Computed values

Crystal & System & Theory & Remark & Result \\
\hline
amorphous TiO₂ surface bearing 4.1 OH groups per nm² & reaction HfCpCl3 → Hf(C5H5)Cl2* + Cl* (HfCpCl3 = trichloro(cyclopentadienyl)hafnium), supercell area 1.46 nm², p_gas = 10 Pa & transition-state theory on optB88-vdW//r²SCAN+rVV10 & r2SCAN+rVV10 missed its lab check on sticking probabilities; one patch of a glass that a learned potential made; the saddle may be that of another motion & log10 of the surface reaction rate constant relative to the adsorbed state, k in s⁻¹, T = 250 °C 9.3 \\
α-cristobalite SiO₂(101) surface with a single-silanol density of 4.9 nm⁻² & reaction O-SiH3* + H2O2 → O-SiH2(OOH)* + H2 (co-reactant's ligand exchange; following O-H* + SiH3(NiPr2) → O-SiH3* + HNiPr2; the grafted Si is bonded to one O of the surface), slab model with a 1.63 nm² lateral cell & ωB97M-V//r²SCAN+rVV10 with a CCSD(T) cluster correction & not checked against measurements & ΔE_ads before reaction (negative if bound) -0.65 eV; E(separated products) − E(separated reactants) -0.97 eV; reaction energy excluding product desorption (separated reactants to adsorbed products) -1.06 eV; desorption energy of the volatile product 0.10 eV \\
m-HfO₂(1̄11)-supported Fe_4 cluster (bare support) & lowest-energy flat-lying configuration & r²SCAN+rVV10 & - & shortest intracluster Fe–Fe distance 2.26 Å; minimum distance to surface O atoms 1.95 Å; net Bader charge of the cluster 0.69 e; net Hirshfeld spin moment of the cluster 12.3 Bohr magnetons; E_adh (vs. isolated cluster at its as-adsorbed geometry, positive if bound) 5.26 eV \\
the reaction Al(CH3)ClF* → AlClF* + CH3* on Al-terminated RuAl(100) & - & harmonic transition-state theory on rev-vdW-DF2 & this method missed its lab check on barriers; no saddle, as the path falls straight to the products & base-10 logarithm of the forward reaction rate constant in s⁻¹ at 200 °C 1.4; base-10 logarithm of the forward reaction rate constant in s⁻¹ at 300 °C 3.4; base-10 logarithm of the forward reaction rate constant in s⁻¹ at 400 °C 4.8; lg(k_rev/s⁻¹) at 300 °C, site-normalised, unit coverages 8.5; common logarithm of the reaction probability per molecule striking the surface from the gas at 300 °C 0.0 \\
[NbOCl(OH)₂(H₂O)₂](aq) & distorted octahedron, spin multiplicity 1 & B3LYP-D4/C-PCM with no outer waters & - & highest ν_harm 3831 cm⁻¹ \\
SiN(CH₃)₂* + H* → Si* + HN(CH₃)₂* on Ni₂Si(100) (δ phase, Ni termination, cell axes b < a < c) & - & harmonic transition-state theory on optB88-vdW//rev-vdW-DF2 & the same calculation in rev-vdW-DF2 missed its lab check on barriers; the surface itself rearranges & lg(k_rev/s⁻¹) at 300 °C, site-normalised, unit coverages -2.4 \\
non-crystalline In–Ga–Zn oxide with [In]:[Ga]:[Zn] = 5:1:6 & O atom (bonded to 1 In and 3 Zn; 3.60 Å from the defect) at interstitial H (charge -1; as a hydroxyl; nearest metals Zn at 2.4 Å, Zn at 2.5 Å, Zn at 2.5 Å, Ga at 2.7 Å and In at 2.8 Å) & LAK on r²SCAN geometries & such values missed their lab check; a learned potential made the glass; it may ionize in a larger cell; metals trap two of the electrons, and in HSE06 such forms are almost never as stable as charge +1; includes a lasting rearrangement of the glass & ¹⁷O NMR quadrupolar coupling parameter C_Q 1.58 MHz \\
cubic rocksalt (B1) Al₀.₈₃Sc₀.₁₇N with 2.08% gadolinium substitution on the cation sublattice & cell and ions relaxed to zero stress, single Al₃₉Sc₈GdN₄₈ SQS cell & r2SCAN & the same calculation in r2SCAN+rVV10 missed its lab check & energy relative to the wurtzite-type (B4) structure 281.7 meV per formula unit \\